An O atom (bonded to 2 In, 1 Ga and 1 Zn at 1.87 to 2.52 Å) in amorphous phase of InGaZnO4 (3 K/ps quench) (undefected host, quenched structure no. 4) was studied in r²SCAN with semicore states (remark: such values missed their lab check; a learned potential made the glass), where its ¹⁷O quadrupolar coupling constant C_Q equals -2.62 MHz.

Within DD-r²SCAN, the Sb_Si defect in quartz (silica) [P3221] (most favourable atomic arrangement for each defect charge) (remark: not checked against measurements) is found to have a relaxation volume ΔV_rel of the 0 charge state of 16.0 Å^3.